When the gas-phase ion-pair formation e⁻ + SiMe3(hfac) → SiMe3⁺ + hfac⁻ + e⁻ (hfac: hexafluoroacetylacetonato) is calculated with r2SCAN-D4//ωB97X-D3(BJ) (remark: not checked against measurements), the thermochemical threshold energy at 0 K is 6.63 eV. We ran ωB97M-V//r2SCAN+rVV10 on the ligand transfer Cl* + Hhfac → hfac* + HCl, which hands hfac to a top Hf atom (originally bonded to 4 O and 3 Cl) on HfO2(-111) (monoclinic, chlorinated surface, 9.2 Cl/nm²) (lateral cell area of 1.31 nm²) (remark: r2SCAN+rVV10 missed its lab check on barriers; a far lower form of the product probably exists; a lower path may exist; includes the strain of a crowded layer; the saddle may be that of another motion) and found that its reverse barrier (from the adsorbed products) is 0.75 eV. We ran r2SCAN on HSE06 geometries on the Ge-O pair (Ge_Ga–O_i) in β-Ga2O3 in C2/m, no. 12 (charge 0, spin 1/2, on the Ga site with 4 O at a mean 1.84 Å, about C1 symmetry, nucleus: O with 1 Ge at 1.80 Å and 2 Ga at 1.92 to 1.94 Å, 2.47 Å from the atom with the most spin) (remark: this charge is never the stable one; in a test radical the isotropic part was over 25% off the all-electron value) and found that its isotropic ¹⁷O hyperfine coupling a is -10.9 MHz and its axial ¹⁷O hyperfine coupling b (A∥ = a + 2b) is -5.53 MHz. We ran DD-RSH-CAM on a Ru-on-C substitution in orthorhombic Si2CN4 in Aea2, no. 41 (remark: less sure for a partly filled d or f shell) and found that its transition level above valence band (+1/0) is 2.62 eV, its transition level below conduction band (+1/0) is 4.84 eV, its transition level above valence band (0/-1) is 4.15 eV and its transition level below conduction band (0/-1) is 3.31 eV. When the product complex of the gas-phase protolysis Pt(CH3)3Cp + CH3OH → Pt(CH3O)(CH3)3 + CpH (spin multiplicity 1) is calculated with ωB97M-V//ωB97X-D3(BJ) (remark: not checked against measurements), the enthalpy at 298 K relative to the separated reactants is 70.1 kJ/mol. We ran r2SCAN meta-GGA on the polar Pca2₁ phase of ZrO2 with 3.12 cat.% Ba and 6.25 cat.% Nb (0 GPa, one Zr29Nb2BaO64 quasirandom supercell, spatially uniform +P to −P switching, tetragonal pathway) (remark: the same calculation in r2SCAN+rVV10 missed its lab check; real films switch at far lower fields) and found that its intrinsic coercive field from the path's steepest slope (forward) is 9.4 MV/cm and its intrinsic coercive field from the path's steepest slope (backward) is 8.0 MV/cm. We ran ωB97M-V/SMD//B3LYP-D4 on the third TS of H3PO4-promoted hydrolytic Si–N bond scission in aqueous Si(NH2)(OH)2-NH2 (a molecular model of silicon nitride) (3 further explicit waters, etchant at 1 mol/L, associative path; at this point: Si-N breaks) and found that its Si-N Wiberg bond order (bond to the leaving group) is 0.11, its intrinsic atomic orbital charge on the central Si is 1.91 e and its intrinsic atomic orbital charge on the leaving N is -0.85 e. We ran rev-vdW-DF2 on the band of the O-H stretch of hydrogen-bonded OH bonded to Si (the higher in wavenumber of 2 such; one mode per cell) at the reacting site after the step Hf-O-H* + GaMe3 → Hf-O-GaMe2* + CH4 (earlier: HfCl4 binds at O-H and loses Cl as HCl, then H2O replaces the grafted group's Cl with OH, releasing HCl (three times)) on (101) surface of α-cristobalite SiO2 with 4.9 Q³ silanols/nm² (lateral cell size 1.6 nm²) (remark: such values missed their lab check in r2SCAN+rVV10; the product may have lower forms) and found that its harmonic wavenumber is 3292 cm-1. We ran r2SCAN meta-GGA on the V_Si–S complex in tetragonal WSi2 in I4/mmm, no. 139 (S coordinated by 5 W and 9 Si) and found that its Bader charge of S is -0.89 e and its Bader volume of S is 14.6 Å³. We ran r2SCAN+rVV10 on the band of the bend of OH bonded to Si (mixed with the antisymmetric Si-N stretch of NH bonded to two Si; Si-O stretch of OH bonded to Si; the higher in wavenumber of 2 such; one mode per cell) at the reacting site after the step O-H* + HfCl4 → O-HfCl3* + HCl on OH/NH-terminated β-Si3N4(0001) (6.0 OH nm⁻², 6.0 NH nm⁻²) (lateral cell size 1.5 nm²) (remark: not checked against measurements; the product may have lower forms) and found that its infrared intensity (per cell, field normal to the surface) is 1.7 km/mol. When Ti(NMe2)4 adsorbed on bare GaAs(110) (coverage 0.74 per nm², intact) is calculated with r2SCAN+rVV10, the deformation energy of the surface is 0.77 eV, the deformation energy of the adsorbate is 1.58 eV, the interaction energy of the deformed adsorbate and surface is -3.93 eV and the nonlocal dispersion term of the adsorption energy is -0.87 eV. When CH3C on Al-terminated NiAl(100) is calculated with rev-vdW-DF2 (remark: this method missed its lab check; some starts fell apart, so it may be short-lived), the formation energy (against CH4(g) and H2(g)) is 1.39 eV. When the reactant complex of the gas-phase oxidative addition Ir(hfac)(CO)2 + N2H4 → Ir(hfac)(NH2)2(CO)2 (singlet; hfac: hexafluoroacetylacetonate) is calculated with PBE0-D3(BJ)//ωB97X-D3(BJ) (remark: not checked against measurements), the enthalpy at 298 K relative to the separated reactants is -34.9 kJ/mol. When a short-circuited CoAl/PbZr0.5Ti0.5O3/CoAl (001) heterostructure with Co-terminated CoAl and with PbZr0.5Ti0.5O3 in the tetragonal P4mm phase (17 cation planes thick, ending in (Zr,Ti)O2, ordered alloy, CsCl-type CoAl strained to fit the film, abrupt single-domain model) is calculated with r2SCAN+rVV10 (remark: the same calculation in HSE06 missed its lab check; sensitive to spin; a band edge is near the Fermi level in r2SCAN+rVV10, so carriers may spill into the film), the electron barrier (interface that the polarization points away from) is 1.44 eV, the electron barrier (interface that the polarization points toward) is 0.13 eV, the hole barrier (interface that the polarization points away from) is 1.38 eV and the hole barrier (interface that the polarization points toward) is 2.69 eV. When a Sn-on-As substitution in tetragonal Al2SbAs in P-4m2, no. 115 (alloy with ordered site occupancies) is calculated with r2SCAN+rVV10 with HSE06 band edges (remark: a charge may not be stable; this method missed its lab check), the highest stable charge is 1 e. We ran a collision-limit estimate on PBE0-D3(BJ) on the gas-phase reaction Mg(OAc)2 → Mg(OAc) + OAc (remark: not checked against measurements) and found that its log10 of an upper bound on the high-pressure rate constant in s⁻¹ (200 °C) is -37.0, its log10 of an upper bound on the high-pressure rate constant in s⁻¹ (300 °C) is -27.1 and its log10 of an upper bound on the high-pressure rate constant in s⁻¹ (400 °C) is -20.2.